DFT results

Task: estimate the DFT-HSE06 result for a calcium–scandium defect pair (CaGa–ScGa) in GaN (charge 0, spin 1/2, about C1 symmetry, nucleus: Sc with 4 N at 2.01 to 2.08 Å, part of the defect, 4.9 Å from the atom with the most spin) (remark: transition-metal guests' couplings missed their lab check).
Answer: isotropic component of the ⁴⁵Sc hyperfine interaction -0.05 MHz and b(⁴⁵Sc) (where A∥ = a + 2b) 0.13 MHz

Q: What does DFT-HSE06 give for a scandium–scandium defect pair (ScMg–ScMg) in MgO (charge +1, spin 1/2, about D2h symmetry, nucleus: Sc with 6 O at 2.11 to 2.17 Å, part of the defect and with the most spin, mean of 2 alike) (remark: transition-metal guests' couplings missed their lab check; the orbital term is left out, and may be large)?
A: The isotropic component of the ⁴⁵Sc hyperfine interaction is -51.5 MHz and the b(⁴⁵Sc) (where A∥ = a + 2b) is -20.9 MHz.